First-principles data

| Formula | Symmetry | Theory | Remark | Formation energy [eV per atom] |
|---|---|---|---|---|
| intermetallic NbW₂Ir₃ | P4/mmm | rev-vdW-DF2 | doubtful: it includes the strain energy of another functional's geometry | -0.4 |
| Mo5CuAl2 | P-4m2 | SevenNet-0 (machine-learned potential) | - | -0.1 |
| AlGa₄N₄As | Imm2 | rMS-RPBEl | - | -0.3 |
| GaAgP₂Se₅S | P1 | LDA | - | -0.2 |
| HgBe₃S₃Se | R3m | LDA | - | -0.8 |
| intermetallic ScHf₄Cu | P4/mmm | PBEsol | - | 0.0 |
| CsAu2RhCl6 | R-3 | revTPSS | doubtful: it includes the strain energy of another functional's geometry | -0.6 |
| AlInAg₂Zn₂Zr₂ | P-4m2 | PBEsol | - | -0.2 |
| Ca₂CN₂F₂ | P-3m1 | revTPSS | - | -2.2 |
| cesium actinium telluride CsAcTe₂ | P6₃/mmc | PET-MAD-S 1.6 (machine-learned potential) | - | -1.8 |
| calcium platinum germanide CaPtGe | P6₃/mmc | PBEsol | - | -0.9 |
| BaRhIrSi2 | I-4m2 | LDA | - | -0.9 |